DFT results

PET-MAD-S 1.6 (machine-learned potential) predicts that ZrTiSi2 (space group Pmn21) has a bulk modulus of 132 GPa.

DFT (PBE) predicts that the (001) surface plane of zirconium titanate (space group I4_1/a, no. 88) (d_slab = 7.8 Å) (remark: doubtful: it includes the strain energy of another functional's geometry) has a surface energy of 0.7 J/m².

DFT (PBEsol) predicts that MnFe (space group Pm-3m, no. 221) has a volume of 11 Å³ per atom.

PBE+D3 gives the (11-20) surface plane of GaAlO3 (space group R3c, no. 161) (d_slab = 9.8 Å) an ionization potential of 7.0 eV.

DFT (PBEsol) predicts that defect chalcopyrite mercury gallium telluride (space group I-4, no. 82) has a lattice constant a of 6.093 Å and a lattice constant c of 11.81 Å. In experiments on it, a = 6.025 Å (tetragonal defect chalcopyrite type).

DFT (PBEsol) gives phosphorus incorporated on the arsenic sublattice (site 3 of 3) in Ga2AsSb (space group P3m1, no. 156) (1 of 9 replaced) a lattice constant a of 4.145 Å, a lattice constant c of 20.51 Å, a mean distance from the doped site to its 4 nearest neighbours of 2.421 Å and a change in volume per atom of -0.643 %.

MACE-MPA-0 (machine-learned potential) predicts that gallium incorporated on the tin sublattice in SnSi5Ge6 (space group C2, no. 5) (1 of 4 replaced) has a substitution energy of -0.2 eV.

DFT (PBEsol) gives Co2Cu (space group P-3m1) an energy of formation of 0.1 eV per atom.

DFT (PBE) gives the (001) surface plane of fcc gold (d_slab = 22.4 Å) a density of states within about 0.2 eV of the Fermi level of 0.228 states/eV per atom.

DFT-LDA gives Ni2PAs (space group P-6m2, no. 187) a calculated band gap of 0.0 eV.

PET-MAD-S 1.6 (machine-learned potential) predicts that an ultrathin sheet of TiSnSe4 (space group P2/m, no. 10) (1 monolayer) (remark: doubtful: it includes the strain energy of another functional's geometry) has a cleavage energy of 0.1 J/m².

AM05 gives phosphorus incorporated on the sulfur sublattice in a sheet of HfTiS2Se2 (1 of 12 replaced) (remark: doubtful: it includes the strain energy of another functional's geometry) a substitution energy of 2.3 eV.